[HSE06 ΔSCF] pseudomorphic Al0.25Ga0.75N on GaN(0001), Al atom (bonded to 3 N at 1.86 Å; 2.1 Å from the defect's centre; 4.0 Å into the Al0.25Ga0.75N from the interface at the Ga face (0001) of GaN) at an N vacancy (charge +1; 6.1 Å into the Al0.25Ga0.75N from the interface at the Ga face (0001) of GaN) in a stack (remark: atoms' shifts narrowly missed their lab check; one small model of the interface; the alloy is an ordered stand-in; the frozen core made Al's shifts 12% off in test molecules): Al 2p BE shift vs. the same atom without the defect = 0.87 eV
[HSE06 ΔSCF on r2SCAN geometries] w-AlN, C_N–Hf_Al pair, charge 0, atom: Al with 3 N at 1.90 to 1.91 Å and 1 C at 1.92 Å, 1.9 Å from the defect (remark: such values missed their lab check, which had only other elements): Al 2p binding energy shift with respect to the pristine bulk = -0.59 eV